Simulation summary

Calculations on Pd2 Pr3 Rh7 in R-3m with r2SCAN yield an enthalpy of formation of -0.56 eV per atom.

Calculations on a (20-25)-oriented surface of Ta6 Zn7 in R-3m with r2SCAN yield a work function φ of 4.26 eV.

With AMSET (on r²SCAN's bands), we obtain for CaGeO3 wollastonite (wavelength: 248, thickness: 2000, diameter: 50, bias: 3, gap: HSE06, bands: semilocal) an electron drift mobility in the photodiode of 51.2 cm²/(V s) and a photodiode hole mobility μ_h of 1.3 cm²/(V s).

With r2SCAN, we obtain for Heusler Co2TiGe a hyperbolic window width ΔE of 0.00 eV, a chroma of 7, a perceptual lightness L* of 78, an a* of -4, a b* value of -6 and a minimum plasma energy over polarizations of 2.95 eV.

With r2SCAN, we obtain for Ti2Co3Pt3 in Pmmm an enthalpy of formation of -0.63 eV per atom.

With r2SCAN, we obtain for Cu4 Hf1 Se4 in I-42m a B_0 of 66 GPa.

With r2SCAN, we obtain for Bi3Mo2SbO12 in P1 a density ρ of 7.47 g/cm3, an energy relative to competing phases of 7 meV/atom and an E_coh of 4.77 eV per atom.

Calculations on CuAlTeS in I212121 with HSE06 yield an enthalpy of formation of -0.69 eV per atom.

With r2SCAN, we obtain for B4 Mn2 Ti1 in Immm an enthalpy of formation of -0.72 eV per atom.

With DD-RSH-CAM, we obtain for Al3 N1 O3 in R-3m a computed E_g^dir − E_g (DD-RSH-CAM) of 0.00 eV.

Calculations on NiAs-type CrSb with r2SCAN yield a hyperbolic window width ΔE of 0.00 eV, a chroma of 2, a perceptual lightness L* of 76, an a* of -2, a b* value of 2 and a minimum plasma energy over polarizations of 2.92 eV.

Calculations on Ag1 Cu1 Ge1 Hg1 Te4 in I-4 with HSE06 (remark: k-mesh untested) yield a BTE-calculated a-axis lattice thermal conductivity κ_L at room temperature at the HSE06 level of 1.50 W/m-K, a lattice thermal conductivity κ_b at room temperature from HSE06 BTE calculations of 1.50 W/m-K, a κ_L along c at room temperature (HSE06, phonon BTE) of 1.45 W/m-K, a mean lattice contribution to the thermal conductivity at room temperature with all elements monoisotopic (Boltzmann equation, HSE06) of 1.50 W/m-K and a lattice thermal conductivity along the most conductive direction at room temperature from the Boltzmann transport equation with HSE06 of 1.50 W/m-K.